Computed values

Hf [No. 194], under [10-10] uniaxial tensile stress by DFT (r2SCAN) (remark: past the first instability in r2SCAN) => minimum phonon frequency over q-points commensurate with a small supercell at a tensile strain of 7.5% (excluding acoustic modes at Γ, imaginary given as negative) -0.81 THz, minimum phonon frequency over q-points commensurate with a small supercell at a tensile strain of 12.5% (excluding acoustic modes at Γ, imaginary given as negative) -1.25 THz, minimum phonon frequency over q-points commensurate with a small supercell at a tensile strain of 20% (excluding acoustic modes at Γ, imaginary given as negative) -1.40 THz
interstitially incorporated Mg in amorphous Pd80Si20, starting positions at the largest voids, after relaxation, mean over sites by RPBE on r2SCAN geometries (remark: not checked against measurements; a learned potential made the glass) => E_sol vs. bulk Mg -1.00 eV
CuAu-type In0.5Ga0.5As, defect pair of a hydrogen interstitial and a gallium-site vacancy, In and Ga in alternate (001) planes (the real alloy is mostly random), charge -2, Cs symmetry, local vibrational mode: the 2nd highest of 3, a bend or wag of H across its bond to As by RPBE at r2SCAN's lattice => harmonic wavenumber for a supercell of 64 lattice sites with single-k-point sampling 539 cm⁻¹
amorphous In-Ga-O with In:Ga = 1:5, Ga atom (bonded to 4 O; to 5 O without the defect; 2.28 Å from the defect) at interstitial H (charge +1; as a hydroxyl; nearest metals Ga at 2.3 Å, Ga at 2.6 Å, Ga at 2.8 Å, Ga at 2.8 Å and Ga at 2.8 Å) by DFT (r2SCAN) (remark: such values missed their lab check; a learned potential made the glass) => ⁷¹Ga quadrupole coupling C_Q (eQV_zz/h) 17.8 MHz, quadrupole asymmetry parameter η 0.34
amorphous In-Ga-Zn oxide (In:Ga:Zn = 1:1:2), H atom (neighbours In at 1.73 Å (which has 5 O); nearest O at 2.55 and 2.68 Å) at an O vacancy holding two H (charge 0; as two H on metals; the missing O was bonded to 2 In and 2 Zn; nearest metals Zn at 1.8 Å, In at 2.2 Å, In at 2.4 Å, Zn at 2.6 Å and Ga at 3.3 Å) by DFT (r2SCAN) (remark: such values missed their lab check, which had only other elements; a learned potential made the glass) => ²H quadrupolar coupling constant (C_Q) 0.059 MHz, quadrupole asymmetry parameter η 0.04
amorphous phase of In-Ga-Zn-O with 3:1:2 cation stoichiometry, O atom (bonded to 2 In and 2 Zn; 3.37 Å from the defect) at interstitial H (charge -1; as a hydroxyl; nearest metals In at 2.5 Å, In at 2.6 Å, Zn at 2.6 Å, Zn at 2.7 Å and Zn at 2.7 Å) by HSE06 on r2SCAN geometries (remark: such values missed their lab check; a learned potential made the glass; metals trap two of the electrons, and in HSE06 such forms are almost never as stable as charge +1; includes a lasting rearrangement of the glass) => C_Q (e²qQ/h) of ¹⁷O -2.04 MHz
ZrN(100) slab, initially bare, with H surface coverage of 14.3 atoms per square nanometre, removal of one surface atom as NH3(g), 0.84 nm² surface cell by r2SCAN+rVV10 (remark: not checked against measurements; a rebuilt layer, which a real surface needn't reach; an upper bound) => E_removal (easiest site found, any ligands from the surface) 1.68 eV
oxygen vacancy with an added sulfur atom near the interface of amorphous Al2O3 deposited on β-Ga2O3(-201), β-Ga2O3, d = 1.1 Å from interface 1 by hybrid DFT (HSE06) (remark: one site in one model; not checked against measurements) => dissociation energy for release of a free S atom, defect charge q = +2 in both initial and final states 1.38 eV, dissociation energy for release of a free S atom, defect charge q = +1 in both initial and final states 2.22 eV, dissociation energy for release of a free S atom, defect charge q = 0 in both initial and final states 2.54 eV, binding energy (positive if bound) relative to a free S atom (Fermi level at the VBM of β-Ga2O3) 1.38 eV, binding energy (positive if bound) relative to a free S atom (Fermi level at mid-gap of β-Ga2O3) 1.98 eV, binding energy (positive if bound) relative to a free S atom (Fermi level at the CBM of β-Ga2O3) 2.54 eV
the aqueous cleavage of the Si-O bond of Si(OSiH3)F2-OSiH3 (a cluster model of SiO2) by HF2⁻, 1 further explicit water, etchant at 1 mol/L, associative path by ωB97M-V/SMD//B3LYP-D4 (remark: this method missed its lab check; with so few waters the separated reactants lie too high, so the etchant seems too reactive) => Gibbs free energy change from the separated reactants to the product complex at 25 °C -13.9 kJ mol⁻¹
MgZnO2:Si (Pmc2₁, No. 26) with Si substituting for 3.12% of the Mg (6.6×10²⁰ cm⁻³), ordered alloy phase, periodic dopants in the neutral charge state, undoped r2SCAN lattice vectors, spin-orbit effects omitted by DFT (r2SCAN) (remark: not checked against measurements) => free-electron density normalized to the dopant density (n/N_dop) 2
diffusion of the interstitial Cu along the Σ9 (221)[1-10] symmetric tilt grain boundary in rock-salt TiN by DFT (r2SCAN) (remark: not checked against measurements) => migration energy along [1-10] 1.39 eV
reaction AlH(N(CH3)2)2* → Al(N(CH3)2)2* + H* on Al-terminated NiAl(100) by optB88-vdW//rev-vdW-DF2 (remark: the same calculation in rev-vdW-DF2 missed its lab check) => transition-state energy relative to the adsorbed reactant 0.60 eV, Ea,app (from the gas-phase reactant) -2.93 eV
the reaction MoO2Br2* → MoOBr2* + O* on Mo(110) precovered with 10.7 CO per nm², 1.12 nm² cell by rev-vdW-DF2 (remark: the saddle has no imaginary mode on a rigid slab; further bonds break past the saddle) => Mo-O separation at the saddle point for the dissociating bond 2.69 Å, net atomic Bader charges summed over the adsorbate in the transition state -1.09 e, ZPE correction to the forward barrier 0.01 eV
amorphous phase of In-Ga-Zn-O with 2:3:1 cation stoichiometry, O atom (bonded to 3 In and 1 Zn at 2.04 to 2.20 Å), quenched, defect-free, sample ID 7 by LAK on r2SCAN geometries (remark: such values missed their lab check; a learned potential made the glass; the sign means little, as η is near 1) => C_Q (e²qQ/h) of ¹⁷O -1.80 MHz
IrO(hfac)(a) → IrO(a) + hfac(a) on the iridium (100) surface, hfac: hexafluoroacetylacetonate by RPBE//rev-vdW-DF2 (remark: the saddle is mainly another motion than the bond's breaking) => transition-state energy relative to the adsorbed reactant 0.31 eV
amorphous Ga-Zn-O with Ga:Zn = 5:1, Zn atom (bonded to 4 O; 3.49 Å from the defect) at an O vacancy holding one H (charge +1; as H on metal; the missing O was bonded to 2 Ga and 1 Zn; nearest metals Ga at 1.7 Å, Zn at 2.0 Å, Ga at 2.5 Å, Ga at 2.8 Å and Ga at 3.2 Å) by DFT (r2SCAN) (remark: such values missed their lab check; a learned potential made the glass) => electric quadrupole interaction constant C_Q(⁶⁷Zn) 43.7 MHz, quadrupole asymmetry parameter η 0.72